DFT results

1. α-aluminium fluoride (space group R-3c), interstitial Ni (Ni(i)): DD-RSH-CAM (remark: the guest may have taken a host atom's site) minimum Ni–F interatomic distance in charge state +3 1.79 Å